First-principles data

D011 NiAl3 was studied in DFT (r2SCAN), where its bulk modulus equals 126 GPa. Within r2SCAN+U, rubidium strontium vanadium oxide (Rb2SrV4O12) in P4/nbm, no. 125 is found to have a bulk modulus of 44 GPa.